DFT results

rock-salt Al0.67Sc0.33N with 18.8% of the cations replaced by Ca and 6.25% of the N atoms removed for charge neutrality, fully relaxed, single Al23Sc16Ca9N45 SQS / r2SCAN+rVV10 / volume per cation site 22.14 Å³